Task: estimate the optB88-vdW//rev-vdW-DF2 result for Al(C2H5)3 adsorbed on Al-terminated γ-TiAl(110) precovered with 2.9 CH3CH(CH3)O per nm² (1.37 nm² of surface per periodic cell) (remark: the same calculation in rev-vdW-DF2 missed its lab check on clean surfaces; it may split as it lands; an adsorbed state may be short-lived; it binds differently on the clean surface).
Answer: shift in adsorption energy vs. the clean surface (positive if weaker) -0.13 eV

Task: estimate the optB88-vdW//rev-vdW-DF2 result for Ni(dmap)2 adsorbed on Ni/Si-terminated NiSi(111) precovered with 2.6 N(CH3)2 per nm² (1.54 nm² cell, dmap: 1-dimethylamino-2-propoxide) (remark: the same calculation in rev-vdW-DF2 missed its lab check on clean surfaces; the layer rearranges into a higher form than its reference, and a lower one may exist; an adsorbed state may be short-lived).
Answer: shift in adsorption energy vs. the clean surface (positive if weaker) 1.93 eV

Task: estimate the optB88-vdW//rev-vdW-DF2 result for AlCl3 adsorbed at Al/Ni-terminated NiAl(110) with 1.2 nm⁻² of pre-adsorbed iPr-dad (1.64 nm² cell, iPr-dad: 1,4-diisopropyl-1,4-diazabutadiene) (remark: the same calculation in rev-vdW-DF2 missed its lab check on clean surfaces; the clean surface's cell may differ in width).
Answer: shift in adsorption energy vs. the clean surface (positive if weaker) -0.48 eV

Q: What does rev-vdW-DF2 give for NH$_3$ adsorbed on a (211) rhodium surface already carrying 1.7 acetylacetonate groups per square nanometer (1.78 nm² cell, acac: acetylacetonate) (remark: this method missed its lab check on clean surfaces; the clean surface's cell may differ in width)?
A: The shift in adsorption energy vs. the clean surface (positive if weaker) is -0.16 eV.

Task: estimate the r2SCAN+rVV10//rev-vdW-DF2 result for Ru(dmpd)2 adsorbed on Ru(0001) precovered with 7.5 O per nm² (1.59 nm² cell, dmpd: 2,4-dimethylpentadienyl) (remark: the same calculation in rev-vdW-DF2 missed its lab check on clean surfaces).
Answer: shift in adsorption energy vs. the clean surface (positive if weaker) 0.51 eV

Task: estimate the RPBE//rev-vdW-DF2 result for OH adsorbed on a (321) molybdenum surface already carrying 1.8 acetylacetonate groups per square nanometer (1.67 nm² cell, acac: acetylacetonate) (remark: the same calculation in rev-vdW-DF2 missed its lab check on clean surfaces; the layer has a lower arrangement that the search missed; the clean surface's cell may differ in width).
Answer: shift in adsorption energy vs. the clean surface (positive if weaker) 0.15 eV

Task: estimate the rev-vdW-DF2 result for CH2CH2OH adsorbed on Ir(111) precovered with 2.5 Me-amd per nm² (1.61 nm² cell, Me-amd: N,N'-dimethylacetamidinate) (remark: this method missed its lab check on clean surfaces; the clean surface's cell may differ in width).
Answer: shift in adsorption energy vs. the clean surface (positive if weaker) 0.37 eV